With DFT-r2SCAN, we obtain for Rb2TaSbO6 (Fm-3m) a heat of formation of -2.24 eV per atom.